Experimentally, Si (Fd-3m) at ambient pressure has a bulk modulus of 97.83 GPa (single crystal, from single-crystal elastic constants).
Task: estimate the DFT-PBE result for diamond cubic Si (Fd-3m) (at 8 GPa).
Answer: bulk modulus 121 GPa

Q: What does SevenNet-l3i5 (machine-learned potential) give for CHfOZr (P3m1)?
A: The bulk modulus is 208 GPa.

Q: What does DFT-PBEsol give for CaCd2Sb2 (P-3m1)?
A: The bulk modulus is 45 GPa.

Task: estimate the DFT-PBEsol result for AlNiRh (P3m1).
Answer: bulk modulus 198 GPa